Simulation summary

amorphous HfO2 with 6.7 OH per nm², HfCl4 adsorbed on a full inhibitor layer of butylamine (bound by BuNH2 + OH* → C4H10N* + H2O; 4.2 per nm²), 1.19 nm² cell, gas at 10 Pa by transition-state theory on r²SCAN+rVV10 (remark: not checked against measurements; it binds more strongly between the inhibitors; one patch of a glass that a learned potential made; rates may be too high at low temperature; with estimated vibrations) → log₁₀ of the equilibrium fractional surface coverage of the undissociated molecule at 250 °C, reactions excluded -6.7
hydroxylated monoclinic ZrO2(-111), with 4.5 bridging OH per nm², carrying the product of Ru(C6H6)(chd) → Ru(C6H6)* + chd, reaction Ru(C6H6)* + H2 → RuH(C6H6·H)*, 1.33 nm² cell, gas at 10 Pa by transition-state theory on r²SCAN+rVV10 (remark: not checked against measurements; a lower path may exist; the path runs on past a lower product; the product can fall back, so it assumes a further step that takes 1 s; with estimated vibrations) → log10 of the net rate per site in s⁻¹ at 150 °C, for this reaction in the absence of competing ones -9.8, log10 of the net rate per site in s⁻¹ at 250 °C, for this reaction in the absence of competing ones -10.1, log10 of the net rate per site in s⁻¹ at 350 °C, for this reaction in the absence of competing ones -10.3, log10 of the net rate per site in s⁻¹ at 450 °C, for this reaction in the absence of competing ones -10.4
clean Ru(0001), reaction Hf(MeCp)2Me2 → Hf(MeCp)2Me* + Me* (Hf(MeCp)2Me2 = dimethylbis(methylcyclopentadienyl)hafnium), 1.57 nm² cell by optB88-vdW//r²SCAN+rVV10 (remark: r2SCAN+rVV10 missed its lab check on barriers; a higher saddle may lie on the way; a lower path may exist; the adsorbed molecule has a nearly broken bond) → surface reaction barrier starting from the adsorbed state 0.28 eV
clean Cu(111), reaction C6H5S* + H2 → PhSH + H* at a full inhibitor layer of benzenethiol (bound by PhSH → C6H5S* + ½ H2; 5.4 per nm²), 1.48 nm² cell, gas at 10 Pa by transition-state theory on r²SCAN+rVV10 (remark: this method missed its lab check on layers' densities and losses; may be too slow, as its settled product isn't used) → E$_a$,des of the gaseous product at 250 °C (Arrhenius) 0.79 eV, lg(A/s⁻¹), desorption of the gaseous product, T = 250 °C 17.5, lg(k$_{des}$/s⁻¹) for gaseous product desorption, T = 250 °C 9.9
TiN(111), with a full layer of O in the places of the next N, and H on one O in three, dicarbonyl(cyclopentadienyl)cobalt adsorbed, 0.93 nm² cell by RPBE//r²SCAN+rVV10 (remark: not checked against measurements) → non-dissociative adsorption energy (negative if bound) 0.13 eV
clean Co(0001), reaction Ru(chd)(CO)3 → Ru(chd)(CO)2* + CO* (Ru(chd)(CO)3 = tricarbonyl(1,3-cyclohexadiene)ruthenium), 0.84 nm² cell, gas at 10 Pa by transition-state theory on r²SCAN+rVV10 (remark: this method missed its lab check on sticking probabilities; a lower path may exist; a structure isn't fully relaxed) → log10 of the pre-exponential factor for the reaction from the adsorbed state in s⁻¹ at 250 °C 13.2, base-10 logarithm of the unimolecular rate constant from the adsorbed state in s⁻¹ at 250 °C 10.2
amorphous Si3N4 with 4.3 NH2 and 4.3 NH per nm², carrying the product of N-H* + MoCp2H2 → N-MoH2(C5H5)* + CpH, reaction MoH2(C5H5)* + H2 → MoH3(C5H5)* + H* (with that H on an atom that held the fragment), 1.16 nm² cell by HSE06-D3(BJ)//r²SCAN+rVV10 (remark: not checked against measurements; its edge-sharing tetrahedra may be unusually reactive; one patch of a glass that a learned potential made; the slab has a lower form) → apparent barrier (transition state vs. separated reactants) 0.52 eV, adsorbed-product state energy with respect to the isolated reactants -0.16 eV
amorphous MoO3 with 4.1 OH per nm² (a model of molybdenum's native oxide), carrying the product of O-H* + Ru(C6H6)(chd) → O-Ru(C6H6)(chd·H)*, reaction Ru(C6H6)(chd·H)* + H2 → RuH(C6H6)* + chd·H2, 1.46 nm² cell by HSE06-D3(BJ)//r²SCAN+rVV10 (remark: not checked against measurements; one patch of a glass that a learned potential made; the precursor's own reaction is doubtful) → adsorbed-product state energy with respect to the isolated reactants 1.07 eV, energy of the separated products relative to the separated reactants 1.99 eV, ΔE$_r$ for non-interacting reactants going to non-interacting products, with the surface annealed 1.74 eV, product desorption energy 0.92 eV
amorphous SiO$_2$ carrying chemisorbed O-Co(CO)$_2$* (from CoCp(CO)2 + O-H*, CpH eliminated), 4.1 OH per nm², reaction Co(CO)2* + H2 → Co(CO)(H2)* + CO, 1.45 nm² cell by r²SCAN+rVV10 (remark: not checked against measurements; one patch of a glass that a learned potential made; the precursor's own reaction is doubtful; the slab has a lower form) → adsorbed-product state energy with respect to the isolated reactants 1.13 eV, energy of the separated products relative to the separated reactants 1.39 eV, product desorption energy 0.26 eV
a-TiO$_2$ (4.1 OH/nm²) bearing O-Mo(PhEt)(PhEt·H)* formed by O-H* + Mo(PhEt)2 → O-Mo(PhEt)(PhEt·H)*, H2 adsorbed, 1.46 nm² cell, gas at 10 Pa by transition-state theory on r²SCAN+rVV10 (remark: not checked against measurements; one patch of a glass that a learned potential made; the precursor's own reaction is doubtful) → log₁₀ of the equilibrium fractional surface coverage of the undissociated molecule at 250 °C, reactions excluded -7.1
W(110), with half a layer of O in threefold hollows (2×1), reaction Ru(tmm)(CO)3 → C7H5O3Ru* + H* (by C-H scission, on the surface's metal atoms; Ru(tmm)(CO)3 = tricarbonyl(trimethylenemethane)ruthenium), 1.13 nm² cell, gas at 10 Pa by transition-state theory on rev-vdW-DF2//r²SCAN+rVV10 (remark: this method missed its lab check on sticking probabilities; a bond of the adsorbed molecule is much longer than in the gas; a lower, reacted state exists; a structure isn't fully relaxed; the saddle may be that of another motion) → Arrhenius E$_a$ of the reaction from the adsorbed state at 250 °C 1.00 eV, base-10 logarithm of the unimolecular rate constant from the adsorbed state in s⁻¹ at 250 °C 5.0
clean Mo(110), reaction [C5H13O2Si]* + Mo(CO)6 → [C5H13O2Si]Mo(CO)5* + CO at a full inhibitor layer of trimethoxy(propyl)silane (bound by Si(nPr)(OMe)3 → SiC5H13O2* + CH2O* + ½ H2; 2.0 per nm²), 1.54 nm² cell, gas at 10 Pa by transition-state theory on optB88-vdW//r²SCAN+rVV10 (remark: not checked against measurements; with estimated vibrations) → lg(k$_{des}$/s⁻¹) for gaseous product desorption, T = 250 °C 0.3
wurtzite CoO(0001) with 5.7 bridging OH per nm² (a model of cobalt's native oxide), reaction [C4H9S]* + MoO2Cl2 → Cl* + [C4H9S]MoO2Cl at a full inhibitor layer of butanethiol (bound by BuSH + OH* → C4H9S* + H2O; 5.7 per nm²), less one molecule per cell,, 1.40 nm² cell by r²SCAN+rVV10 (remark: not checked against measurements; its electronic state is in doubt; other bonds change too) → adsorbed-product state energy with respect to the isolated reactants -0.75 eV
clean Ta(110), reaction RuO4 → Ru* + O* + O* + O* + O* (in which further bonds part too), 1.23 nm² cell, gas at 10 Pa by transition-state theory on r²SCAN+rVV10 (remark: this method missed its lab check on sticking probabilities; a higher saddle may lie on the way; a lower, reacted state exists; a structure isn't fully relaxed; other bonds change too) → log10(k$_{rev}$/s⁻¹) at 250 °C -13.9, log10 of the fraction of impinging molecules that react at 250 °C 0.0
disordered RuO2 layer on Ru(0001), with 3.8 OH per nm² (a model of ruthenium's native oxide), reaction Ru(chd)(CO)3 → Ru(chd)(CO)2* + CO* (Ru(chd)(CO)3 = tricarbonyl(1,3-cyclohexadiene)ruthenium), 1.57 nm² cell by optB88-vdW//r²SCAN+rVV10 (remark: r2SCAN+rVV10 missed its lab check on barriers; its electronic state is in doubt; one patch of a glass that a learned potential made) → apparent barrier (transition state vs. separated reactants) -0.17 eV